compound  case  theory  remark  result
clean TiN(100)  reaction HfCl4 → HfCl3* + Cl* at a full inhibitor layer of butanal (bound by butanal → C4H7O* + ½ H2; 5.6 per nm²), 1.78 nm² cell  rev-vdW-DF2//r2SCAN+rVV10  not checked against measurements; other bonds change too  E(adsorbed products) − E(separated reactants) -0.90 eV
the reaction CH3CHCH* → CH3CCH* + H* on Si-terminated TaSi2(10-12)  -  RPBE//rev-vdW-DF2  not checked against measurements  reaction energy with each species adsorbed separately 0.10 eV
bare Mo(110)  reaction Mo(CO)6 → Mo(CO)5* + CO* at a full inhibitor layer of butanoic acid (bound by nPrCOOH → C4H7O* + O* + ½ H2; 3.9 per nm²), less one molecule per cell,, 1.54 nm² cell  optB88-vdW//r2SCAN+rVV10  not checked against measurements  E(adsorbed products) − E(separated reactants) -1.10 eV
bare C54-TiSi2(001)  reaction [C4H7O]* + Ru(tmm)(CO)3 → [C4H7O]Ru(tmm)(CO)2* + CO (Ru(tmm)(CO)3 = tricarbonyl(trimethylenemethane)ruthenium) at a full inhibitor layer of butanal (bound by butanal → C4H7O* + H*; 3.8 per nm²), 1.57 nm² cell  r2SCAN+rVV10  not checked against measurements; the slab has a lower form  E(adsorbed products) − E(separated reactants) 0.06 eV; ΔE_rxn (separated reactants → separated products) 0.99 eV
the reaction CHC(C)C* → CCC* + CH* on Ru(10-15)  -  r2SCAN+rVV10//rev-vdW-DF2  not checked against measurements  reaction energy with each species adsorbed separately -0.93 eV
a-SiO2 (4.1 OH/nm²)  reaction O-H* + HfCpCl3 → O-Hf(C5H5)Cl2* + HCl (HfCpCl3 = trichloro(cyclopentadienyl)hafnium) at a full inhibitor layer of acetic acid (bound by AcOH + OH* → C2H3O2* + H2O; 3.4 per nm²), 1.45 nm² cell  optB88-vdW//r2SCAN+rVV10  not checked against measurements; one patch of a glass that a learned potential made; the separated products may be too high; the slab has a lower form  ΔE_rxn (separated reactants → separated products) 0.16 eV
the reaction MoH2Cp2* + H* → MoH2(Cp)* + CpH* on Si-terminated Mo3Si(110)  -  r2SCAN+rVV10//rev-vdW-DF2  this method puts whole depositions too far uphill  reaction energy with each species adsorbed separately -1.67 eV
beta-Si3N4 (0001) with 6.0 OH and 6.0 NH groups per nm²  reaction N-H* + Hf(NMe2)4 → N-Hf(NMe2)3* + HNMe2 (Hf(NMe2)4 = tetrakis(dimethylamido)hafnium) at a full inhibitor layer of (dimethylamino)trimethylsilane (bound by SiMe3(NMe2) + H* → SiC3H9* + C2H7N; 2.0 per nm²), less one molecule per cell,, 1.50 nm² cell  HSE06-D3(BJ)//r2SCAN+rVV10  not checked against measurements; other bonds change too; the slab has a lower form  ΔE_rxn (separated reactants → separated products) -0.62 eV
Si(111) with every top Si atom bearing a single Br  etch step (*Si)3SiBr + Br2(g) → (*Si)2SiBr2 + *SiBr (Br2 breaking the Si-Si back bond), 1.15 nm² cell  HSE06-D3(BJ)//r2SCAN+rVV10  not checked against measurements; an adsorbed atom ends beneath the surface  E_rxn at the lowest-energy site found, separated reactants → product 2.82 eV
surface reaction HF_ad → F_ad + H_ad on the mixed Ru–Si termination of RuSi(110) (structure type CsCl)  -  r2SCAN+rVV10//rev-vdW-DF2  not checked against measurements  reaction energy with each species adsorbed separately -0.91 eV
the reaction C2H2* → 2 CH* on W(110)  -  RPBE//rev-vdW-DF2  not checked against measurements  reaction energy with each species adsorbed separately -0.24 eV
CH3CN(ads) → CH3C(ads) + N(ads) on the Ir(111) surface  -  optB88-vdW//rev-vdW-DF2  not checked against measurements  reaction energy with each species adsorbed separately -0.85 eV
AlCl* → Al* + Cl* on Al-terminated Al3Ti(110)  -  RPBE//rev-vdW-DF2  this method puts whole depositions too far uphill  reaction energy with each species adsorbed separately 0.33 eV
cyclo[CH2CHCHCHCHCH]* decomposition to C6H6* and adsorbed atomic hydrogen on the (111) surface of copper  -  optB88-vdW//rev-vdW-DF2  not checked against measurements  reaction energy with each species adsorbed separately -0.63 eV
OH-functionalized 4H-SiC(0001) with one group on each top-layer Si atom  reaction O-H* + MoOCl4 → O-MoOCl3* + HCl, 0.98 nm² cell  rev-vdW-DF2//r2SCAN+rVV10  not checked against measurements; on the hexagonally stacked one of this polytype's two terraces  E(adsorbed products) − E(separated reactants) 0.55 eV; ΔE_rxn (separated reactants → separated products) 0.79 eV; reaction energy between isolated reactants and isolated products, surface annealed 0.37 eV; by-product desorption energy 0.24 eV
reaction (Cp)* → cyclo[CCHCHCHCH]* + H* on Rh(111) precovered with 9.9 O per nm²  1.01 nm² cell  r2SCAN+rVV10//rev-vdW-DF2  not checked against measurements; the layer rearranges into a higher form than its reference, and a lower one may exist; the search may have missed a lower arrangement of the layer; the slab's lower magnetic state isn't used  reaction energy with each species adsorbed separately 1.32 eV